Calculated properties

| compound | symmetry | system | functional | remark | result |
|---|---|---|---|---|---|
| Ba3CaSe4 | Cmmm | antimony incorporated on the selenium sublattice (Sb(Se)) (next to 5 Ba and 1 Ca), 1 in 16 | TASK | - | calculated largest energy gap near the Fermi level 1.470 eV; calculated HOMO-LUMO energy gap ΔE_HL 0.613 eV |
| InAlNSb | P3m1 | (11-20) facet, 7.8 Å film | TM | - | valence band maximum below the vacuum level 4.67 eV |
| Nb4Ru5Zn | P4/mmm | (101) surface, 12.3 Å film | vdW-DF3-opt2 | doubtful: it includes the strain energy of another functional's geometry | surface energy σ 2.77 J/m2 |
| Sc3MnS6 | R3 | lead incorporated on the scandium sublattice (Pb(Sc)) (site 1 of 3), 1 in 9 | DFT-PBEsol | - | electronic DOS in a window of about ±0.4 eV centered on the Fermi energy 0.295 states/eV per atom; spin polarisation near the Fermi level 43.96 %; net spin magnetic moment per cell 11 μ_B; largest on-site spin moment 3.727 μ_B |
| Y8CoIn3 | P6_3mc | neutral missing yttrium atom (v(Y)) (site 2 of 4), 24-atom cell | DFT-r2SCAN | - | calculated HOMO-LUMO energy gap ΔE_HL 0.000 eV |
| Ag2SnSe3 | Fdd2 | (010) facet, 6.4 Å film | DFT-HSE06 | - | electron affinity (EA) 5.01 eV |
| HgZn3S3Te | Cm | neutral missing mercury atom (v(Hg)), 32-atom cell, from the pure elements | DFT-HSE06 | doubtful: it includes the strain energy of another functional's geometry | formation enthalpy 0.89 eV |
| Cs2BiF6 | P-3m1 | (10-10) facet, 11.2 Å film | DFT-PBEsol | - | surface energy σ 0.13 J/m2 |
| RbCaCO3F | P-6m2 | (11-20) facet, 10.2 Å film | DFT-r2SCAN | - | electron affinity (EA) 1.12 eV |
| K2MgCl2I2 | I4/mmm | sulfur incorporated on the chlorine sublattice (S(Cl)), 1 in 10 | DFT-PBEsol | - | net spin magnetic moment per cell 1 μ_B; largest on-site spin moment 0.482 μ_B |
| ZrPt6Sn | P4/mmm | W substituting for Zr, 1 in 4 | DFT-PBEsol | - | substitution energy 3.90 eV |
| 12R-Ba4ZrRu3O12 | - | - | DFT-HSE06 | - | net magnetization 0.20 μB/atom |
| Ba2Se3 | P-1 | - | DFT-HSE06 | - | calculated band gap 2.08 eV |
| Ta6W5Al | C2/m | rhenium incorporated on the tungsten sublattice (Re(W)) (site 3 of 3), 1 in 10 | DFT-HSE06 | - | electronic DOS in a window of about ±0.4 eV centered on the Fermi energy 0.518 states/eV per atom |
| NbW4CN4 | P3m1 | - | HSEsol | - | electronic DOS in a window of about ±0.4 eV centered on the Fermi energy 0.314 states/eV per atom |
| Ti2RuNiSb2 | I-42d | - | SevenNet-l3i5 (machine-learned potential) | - | volume 18.4 Å^3/atom |